* C-substituted perovskite SrTiO3 (1 C on Ti sites per 8 formula units), stress-free, space group P1, pseudocubic axes a ≤ b ≤ c: LDA (remark: not checked against measurements; omits the quantum motion that keeps real SrTiO3 non-polar; includes local shifts around the defects) mean polar displacement of Ti along a 0.066 Å, mean polar displacement of Ti along b 0.051 Å, mean polar displacement of Ti along c 0.069 Å
* Hf-substituted rutile TiO2 (1 Hf_Ti per 8-f.u. cell), P1 phase, epitaxially strained in the (101) plane to match SnO2, axes of the ideal rutile parent cell: r2SCAN+rVV10 (remark: not checked against measurements; for one orientation of the dopants; undoped rutile TiO2 comes out much too soft; includes local shifts around the defects) mean polar displacement of Ti along a 0.031 Å, mean polar displacement of Ti along b 0.028 Å, mean polar displacement of Ti along c 0.013 Å
* rutile TiO2 with 1 Ca_Ti and 1 V_O per 16-f.u. cell, lowest arrangement found, stress-free, space group Fmm2, the ideal rutile cell's axes a ≤ b: LDA (remark: not checked against measurements; the rutile cell can't hold a distortion that may lower it; undoped rutile TiO2 comes out much too soft; includes local shifts around the defects) mean polar displacement of Ti along a 0.036 Å, mean polar displacement of Ti along b 0.036 Å, mean polar displacement of Ti along c 0.000 Å
* perovskite SrTiO3 with 1 Zn for Ti and 2 Nb for Ti in 4 formula units, lowest arrangement found, stress-free, space group P1, pseudocubic axes a ≤ b ≤ c: PBEsol (remark: not checked against measurements; omits the quantum motion that keeps real SrTiO3 non-polar; includes local shifts around the defects) mean polar displacement of Ti along a 0.053 Å, mean polar displacement of Ti along b 0.078 Å, mean polar displacement of Ti along c 0.106 Å
* rutile TiO2 with 2 La_Ti and 1 V_O per 8-f.u. cell, most stable configuration found, (110)-oriented film coherently strained on SnO2, P1 symmetry, ideal rutile axes with a ≤ b: LDA (remark: not checked against measurements; the rutile cell is probably only metastable; the rutile cell is partly reconstructed; functionals disagree on how polar it is; for one orientation of the dopants; undoped rutile TiO2 comes out much too soft; includes local shifts around the defects) mean polar displacement of Ti along a 0.025 Å, mean polar displacement of Ti along b 0.004 Å, mean polar displacement of Ti along c 0.065 Å, ionic polarization from formal charges 11.6 μC/cm²
* Ruddlesden-Popper Sr3Ti2O7 with 1 La for Sr and 1 Na for Sr in 2 formula units, lowest arrangement found, stress-free, space group P1, the ideal Ruddlesden-Popper cell's axes a ≤ b: PBEsol (remark: not checked against measurements; includes local shifts around the defects) mean polar displacement of Ti along a 0.004 Å, mean polar displacement of Ti along b 0.013 Å, mean polar displacement of Ti along c 0.059 Å
* rutile TiO2 with 2 Y for Ti and 1 O vacancy in 8 formula units, lowest arrangement found, (110) film at -2% biaxial strain, space group P1, the ideal rutile cell's axes a ≤ b: LDA (remark: not checked against measurements; for one orientation of the dopants; undoped rutile TiO2 comes out much too soft; includes local shifts around the defects) mean polar displacement of Ti along a 0.085 Å, mean polar displacement of Ti along b 0.077 Å, mean polar displacement of Ti along c 0.006 Å
* rutile TiO2 with 2 La_Ti and 1 V_O per 8-f.u. cell, lowest-energy config. found, fully strained (101) epi film on MoO2, SG P1, ideal rutile a, b, c axes: LDA (remark: not checked against measurements; the rutile cell is probably only metastable; the rutile cell is partly reconstructed; for one orientation of the dopants; undoped rutile TiO2 comes out much too soft; includes local shifts around the defects) mean polar displacement of Ti along a 0.001 Å, mean polar displacement of Ti along b 0.005 Å, mean polar displacement of Ti along c 0.062 Å, ionic polarization from formal charges 10.6 μC/cm²
* rutile phase of TiO2, (100) film strained 25% of the way to the lattice of MoO2, space group C2, the ideal rutile cell's axes: PBEsol (remark: not checked against measurements; its symmetry isn't settled; undoped rutile TiO2 comes out much too soft) mean polar displacement of Ti along a 0.000 Å, mean polar displacement of Ti along b 0.000 Å, mean polar displacement of Ti along c 0.000 Å, ionic polarization from formal charges 0.0 μC/cm²
* coherent, periodic (111) multilayer of perovskite-phase SrTiO3 and BaTiO3, 2 and 2 cation planes in turn, stress-free, space group Cm, pseudocubic axes a ≤ b ≤ c: r2SCAN+rVV10 (remark: not checked against measurements; omits the quantum motion that keeps real SrTiO3 non-polar) mean polar displacement of Ti along a 0.073 Å, mean polar displacement of Ti along b 0.074 Å, mean polar displacement of Ti along c 0.083 Å
* perovskite compound CaTiO3, film orientation: (001), biaxial strain: -1%, SG: Pm, axes: pseudocubic, a ≤ b: r2SCAN+rVV10 (remark: not checked against measurements; functionals disagree on whether it's polar) mean polar displacement of Ti along a 0.000 Å, mean polar displacement of Ti along b 0.001 Å, mean polar displacement of Ti along c 0.044 Å
* rutile TiO2 with 2 In_Ti and 1 V_O per 12-f.u. cell, zero-stress geometry in Pm, lowest-energy atomic arrangement found, directions of the perfect rutile cell, taking a ≤ b: PBEsol (remark: not checked against measurements; the rutile cell can't hold a distortion that may lower it; undoped rutile TiO2 comes out much too soft; includes local shifts around the defects) mean polar displacement of Ti along a 0.043 Å, mean polar displacement of Ti along b 0.043 Å, mean polar displacement of Ti along c 0.008 Å
* rutile TiO2 with 2 Al_Ti and 1 V_O per 16-f.u. cell, lowest-energy configuration found, (101) film strained 50% of the way to the MoO2 lattice, space group P1, ideal rutile axes: PBEsol (remark: not checked against measurements; the rutile cell can't hold a distortion that may lower it; for one orientation of the dopants; undoped rutile TiO2 comes out much too soft; includes local shifts around the defects) mean polar displacement of Ti along a 0.017 Å, mean polar displacement of Ti along b 0.024 Å, mean polar displacement of Ti along c 0.055 Å
* Ba3Ti2O7 member of the Ruddlesden-Popper homologous series, stress-free, space group Fmm2, the ideal Ruddlesden-Popper cell's axes a ≤ b: PBEsol (remark: not checked against measurements; functionals disagree on how polar it is) mean polar displacement of Ti along a 0.082 Å, mean polar displacement of Ti along b 0.082 Å, mean polar displacement of Ti along c 0.000 Å
* perovskite SrTiO3 with 2 Na for Sr and 1 O vacancy in 4 formula units, lowest arrangement found, stress-free, space group Cm, pseudocubic axes a ≤ b ≤ c: LDA (remark: not checked against measurements; omits the quantum motion that keeps real SrTiO3 non-polar; includes local shifts around the defects) mean polar displacement of Ti along a 0.000 Å, mean polar displacement of Ti along b 0.144 Å, mean polar displacement of Ti along c 0.103 Å, ionic polarization from formal charges 23.9 μC/cm²
* Ruddlesden-Popper Sr3Ti2O7 with 1 La_Sr + 1 Al_Ti in a supercell of 2 formula units, lowest arrangement found, stress-free, space group Pm, the ideal Ruddlesden-Popper cell's axes a ≤ b: PBEsol (remark: not checked against measurements; functionals disagree on whether it's polar; includes local shifts around the defects) mean polar displacement of Ti along a 0.002 Å, mean polar displacement of Ti along b 0.002 Å, mean polar displacement of Ti along c 0.005 Å
* rutile TiO2 codoped with 1 Ca_Ti and 2 Ta_Ti per 8 f.u., lowest-energy config. found, stress = 0, SG Cm, ideal rutile axes, a ≤ b: PBEsol (remark: not checked against measurements; undoped rutile TiO2 comes out much too soft; includes local shifts around the defects) mean polar displacement of Ti along a 0.079 Å, mean polar displacement of Ti along b 0.079 Å, mean polar displacement of Ti along c 0.050 Å
* Zr-substituted rutile TiO2 (1 Zr_Ti per 8-f.u. cell), P1 phase, epitaxially strained in the (101) plane to match RuO2, axes of the ideal rutile parent cell: LDA (remark: not checked against measurements; functionals disagree on whether it's polar; for one orientation of the dopants; undoped rutile TiO2 comes out much too soft; includes local shifts around the defects) mean polar displacement of Ti along a 0.002 Å, mean polar displacement of Ti along b 0.006 Å, mean polar displacement of Ti along c 0.001 Å
* anatase cell of 12 TiO2 units in which scandium replaces 2 of the titanium atoms and 1 oxygen atom is missing, energetically preferred among sampled configurations, mechanically free, P1 structure, axes a ≤ b of the anatase parent cell: PBEsol (remark: not checked against measurements; includes local shifts around the defects) mean polar displacement of Ti along a 0.010 Å, mean polar displacement of Ti along b 0.007 Å, mean polar displacement of Ti along c 0.013 Å
* perovskite compound SrTiO3, film orientation: (111), biaxial strain: -0.5%, SG: P1, axes: pseudocubic, a ≤ b ≤ c: PBEsol (remark: not checked against measurements; functionals disagree on whether it's polar; its symmetry isn't settled; omits the quantum motion that keeps real SrTiO3 non-polar) mean polar displacement of Ti along a 0.039 Å, mean polar displacement of Ti along b 0.042 Å, mean polar displacement of Ti along c 0.020 Å
* rutile TiO2/HfO2 (100) superlattice, period of 3 + 1 cation planes, relaxed to zero stress, P2, referred to the parent rutile axes: PBEsol (remark: not checked against measurements; undoped rutile TiO2 comes out much too soft) mean polar displacement of Ti along a 0.000 Å, mean polar displacement of Ti along b 0.000 Å, mean polar displacement of Ti along c 0.149 Å
* rutile TiO2 with 2 Gd_Ti and 1 V_O per 8-f.u. cell, minimum-energy configuration among those examined, no residual stress, sp. gr. C2, rutile parent-cell axes (a ≤ b): LDA (remark: not checked against measurements; undoped rutile TiO2 comes out much too soft; includes local shifts around the defects) mean polar displacement of Ti along a 0.081 Å, mean polar displacement of Ti along b 0.081 Å, mean polar displacement of Ti along c 0.000 Å, ionic polarization from formal charges 9.2 μC/cm²
* rutile TiO2 with 2 Y for Ti and 1 O vacancy in 8 formula units, lowest arrangement found, (110) film clamped to the lattice of MoO2, space group C2, the ideal rutile cell's axes a ≤ b: LDA (remark: not checked against measurements; the rutile cell is partly reconstructed; an anion lies between two sites, so this means little; functionals give different space groups; for one orientation of the dopants; undoped rutile TiO2 comes out much too soft; includes local shifts around the defects) mean polar displacement of Ti along a 0.093 Å, mean polar displacement of Ti along b 0.093 Å, mean polar displacement of Ti along c 0.000 Å, ionic polarization from formal charges 10.1 μC/cm²
* rutile TiO2 with 1 Ti replaced by Y and 1 by V in a supercell of 8 formula units, lowest-energy config. found, stress = 0, SG Cm, ideal rutile axes, a ≤ b: PBEsol (remark: not checked against measurements; functionals give different forms of the rutile cell; undoped rutile TiO2 comes out much too soft; includes local shifts around the defects) mean polar displacement of Ti along a 0.003 Å, mean polar displacement of Ti along b 0.003 Å, mean polar displacement of Ti along c 0.001 Å